At the rev-vdW-DF2+U+SOC level, gadolinium cobalt germanide (GdCo₂Ge₂) in I4/mmm, tetragonal (remark: not the ground state) shows a density of states within about 0.2 eV of the Fermi level of 0.681 states/eV per atom, a largest spin moment on one atom of 6.866 μB and a largest orbital moment on one atom, in size of 0.001 μB. At the LDA level, HfZr in P-6m2 shows a lowest optical phonon at the zone centre (negative if imaginary) of 73.57 cm⁻¹. According to optB88-vdW, cobalt platinum nickel silicide (CoPtNi₂Si₄) in I4mm, tetragonal has a density of states within about 0.2 eV of the Fermi level of 0.367 states/eV per atom. At the HISS level, Ir₃Ru₂NiBa₃As₆ in F222, orthorhombic (+2.4% biaxial strain in the (100) plane, other dimensions held) shows a computed band gap of 0.00 eV.